DFT results

crystal, system, functional, remark, result
"hexagonal La2O3, clean (0001) surface", "ordered monolayer of the phosphonic acid C12H27O3P (R-PO(OH)2 → RPO3H* + H*, R = dodecyl, H* on a surface anion), 3.74 molecules per nm², 2 per cell", rev-vdW-DF2, "not checked against measurements; protons moved, so the layer isn't quite the equation's product; includes a rearrangement of the surface", SAM formation energy per molecule vs the unfunctionalized surface and gas-phase precursor (negative if exothermic) -4.39 eV; energy change per unit area on reaction of the gas with the uncoated surface (negative if energy is released) -16.4 eV/nm²
reaction Ru(dmpd)2* + O* → Ru(dmpd)* + CH3C(CH2)CHC(CH2)(CH3)O* on Ru(10-15) precovered with 5.9 O per nm², "1.69 nm² cell, dmpd: 2,4-dimethylpentadienyl", r2SCAN+rVV10//rev-vdW-DF2, "the same calculation in rev-vdW-DF2 missed its lab check on clean surfaces' barriers; the layer rearranges into a higher form than its reference, and a lower one may exist; the search may have missed a lower arrangement of the layer; DFT didn't follow the whole path", reaction barrier referenced to the separately adsorbed reactants 1.63 eV